Calculated properties

transition-state theory on r2SCAN+rVV10 predicts that the reaction N-W(NtBu)2(NMe2)* + NH3 + NH3 → N-W(NtBu)2(NH2)* + HNMe2 + NH3 (co-reactant's ligand exchange; following N-H* + W(NtBu)2(NMe2)2 → N-W(NtBu)2(NMe2)* + HNMe2; the grafted W is bonded to one NH of the surface) on β-Si₃N₄(0001) terminated with 6.0 NH₂ and 6.0 NH groups per nm² (simulation box cross-sectional area: 1.50 nm2) (remark: this method missed its lab check on barriers; a higher saddle may lie on the way) has a base-10 logarithm of the forward reaction rate constant (s⁻¹) from the adsorbed complex at 100 °C of -12.6, a base-10 logarithm of the forward reaction rate constant (s⁻¹) from the adsorbed complex at 200 °C of -7.9, a base-10 logarithm of the forward reaction rate constant (s⁻¹) from the adsorbed complex at 300 °C of -4.8 and a base-10 logarithm of the forward reaction rate constant (s⁻¹) from the adsorbed complex at 400 °C of -2.7.

PBEsol gives Co (cobalt) (P6₃/mmc, #194) (under uniaxial tension along [10-10], all other stress components relaxed) a lowest normal-mode frequency of a small supercell at tensile strain ε = 10% (centre-of-mass translations omitted, negative for an unstable mode) of 3.06 THz.

LDA on r2SCAN+rVV10 geometries predicts that a free-standing (100) slab of polar orthorhombic (Pca21) Hf₀.₅Zr₀.₅O₂ with 6 cation layers (polar c axis, alternating Hf and Zr planes, 2 O adsorbed as peroxide on each surface per 26 Å² cell) (remark: not checked against measurements; the bare film is only metastable) has a chemisorption energy per O from O₂ as a peroxo species on the bare film (negative when favoured) of -0.069 eV.

transition-state theory on RPBE//r2SCAN+rVV10 gives the etch step (*O)3Si(OSi(CH3)3) + HF(g) + HF(g) → (*O)2SiF(OSi(CH3)3) + *OH + HF(g) (HF breaking the Si-O back bond, with a second HF as the proton's relay) on amorphous SiO₂ terminated by -OSi(CH₃)₃ at 2.1 nm⁻² and -OH at 2.1 nm⁻² (Si center with Si-O distances of 1.60, 1.60, 1.66 and 1.66 Å before reaction, 1.66 Å bond cleaved, 1.45 nm² simulation cell) (remark: r2SCAN+rVV10 missed its lab check on barriers; one patch of a glass that a learned potential made; one site of one small amorphous model; the reference surface relaxed to a lower form) a log10 k (k in s⁻¹, reaction from the adsorbed state, 25 °C) of -10.8, a log10 k (k in s⁻¹, reaction from the adsorbed state, 250 °C) of -1.5 and a log10 k (k in s⁻¹, reaction from the adsorbed state, 600 °C) of 3.4.

RPBE//rev-vdW-DF2 predicts that the reaction TiCpCl3* → TiCpCl2* + Cl* on Si/Ti-terminated C54-TiSi2(131) (axes a < b < c) (remark: this method puts whole depositions too far uphill) has a ΔE_rxn (species adsorbed separately) of -1.76 eV.

r2SCAN gives an O atom (bonded to 3 In and 1 Zn; to 2 In and 1 Zn without the defect; 3.93 Å from the defect) at interstitial H (charge +1; as a hydroxyl; nearest metals Ga at 2.3 Å, In at 2.5 Å, Ga at 2.8 Å, In at 2.9 Å and Zn at 3.0 Å) in a-In–Ga–Zn–O with cation ratio In:Ga:Zn = 5:1:3 (remark: not checked against measurements; a learned potential made the glass; includes a lasting rearrangement of the glass; without the cell's charged background, about 0.2 eV higher per unit of positive charge; with the core hole its sign may differ) an initial-state O 1s core-level binding energy shift relative to the O average in the defect-free film of -0.06 eV and a ΔEB(O 1s, initial state) with respect to the same site in the defect-free cell of 0.71 eV.

HSE06 on r2SCAN geometries predicts that an additional La atom in porous low-k organosilicate (SiCOH) containing two CH3 groups for every three Si (EF = (E_VBM + E_CBM)/2) (remark: not checked against measurements; the glass is a bond-switching model; a higher charge may be more stable) has a charge state with the lowest formation energy of 1 e.

DD-PBE0 on HSE06 geometries gives a Pd-for-Hf substitution in monoclinic hafnium oxide (P2₁/c, #14) (charge +2, spin 1, about C1 symmetry, nucleus: Hf with 7 O at 2.02 to 2.28 Å, 4.11 Å from the atom with the most spin) (remark: hardly checked against measurements for such a metal; the isotropic part lacks core polarization) an isotropic hyperfine coupling constant of ¹⁷⁷Hf of -9.27 MHz and a dipolar ¹⁷⁷Hf hyperfine coupling constant T (A∥ = a_iso + 2T) of -0.30 MHz.

r2SCAN-D4//ωB97X-D3(BJ) predicts that the gas-phase dissociative electron attachment e⁻ + Mg(tBu)2 → Mg(tBu)⁻ + tBu (remark: not checked against measurements) has a minimum energy thermochemically required for the reaction at 0 K of 0.68 eV.

HSE06 on r2SCAN+rVV10 geometries predicts that polar orthorhombic (Pca21) HfO2 with La on 6.25% of the cation sites and compensating vacancies on 1.56% of the O sites ((111) film at -1% biaxial strain, one quasi-random Hf30La2O63 cell, uniform polarization reversal through the tetragonal structure) (remark: not checked against measurements; the tetragonal structure is distorted) has a ferroelectric switching energy barrier of 68.1 meV per formula unit.

r2SCAN+rVV10 gives W on Cu(111)-supported pseudomorphic bilayer Zn (one adatom) (remark: the adatom is metastable, as it's lower once it enters or rearranges the surface; functionals disagree on its spin; the added element's arrangement is assumed) a shortest interatomic distance to Zn at the equilibrium adsorption site (lowest in energy) of 2.38 Å, a height h at the preferred adsorption site, above the top atom of the clean surface of 1.67 Å, a net Bader charge at the lowest-energy adsorption site of 0.04 e and an adatom local spin magnetic moment, magnitude, by Hirshfeld analysis at the energetically most favourable site of 1.79 μB.

rev-vdW-DF2 gives the band of the antisymmetric deformation of CH3 bonded to Al and Rh (mixed with the antisymmetric deformation of CH3 bonded to Al; the higher in wavenumber of 2 such; one mode per cell) at the reacting site before the step Cl* + AlMe2* → AlMe2Cl (earlier: AlMe2Cl monomer dissociates at its bond to Cl) on pristine Rh(111) (computational cell 1.0 nm² in area) (remark: such values missed their lab check in r2SCAN+rVV10) a harmonic normal-mode frequency of 1401 1/cm.

r2SCAN+rVV10 on rev-vdW-DF2 geometries predicts that an ordered monolayer of the carboxylic acid C13H23F3O2 (R-COOH → RCOO* + H*, R = 12,12,12-trifluorododecyl, H* on a surface anion) on bare GaN(10-10) (4.06 molecules per nm², 2 per cell) (remark: not checked against measurements) has a ΔE_rxn per molecule (vs uncoated surface + gas, negative if favourable) of -4.31 eV.

PBEsol (partly with r2SCAN force constants) + T-matrix predicts that a Sn-for-Ge substitution in argutite (germanium dioxide) (charge-neutral) (remark: not checked against measurements) has a lowest phonon resonance frequency (sharp or broad resonance) in the scattering phase shifts of 3.7 THz.

HISS gives C on O's site with added F near the interface of amorphous Al2O3 on amorphous InGaZnO4 (1.2 Å into the amorphous InGaZnO4 from interface 1) (remark: one site in one model; one charge is only metastable; includes a wider rearrangement of the stack; an unsure charge correction; its depth differs with its charge; the same calculation in HSE06 missed its lab check) a +5/+4 trap level above the valence band edge of amorphous InGaZnO₄ of 5.73 eV.

CCSD(T) with measured sublimation enthalpies gives the reaction Pt(MeCp)(CH3)3(g) + 3/4 HCHO(g) → Pt(s) + cyclo[C(CH2)CHCHCHCH](g) + 3/2 C2H2(g) + 3/4 CO(g) + 17/4 H2(g) a reaction enthalpy at 298 K of 3.87 eV.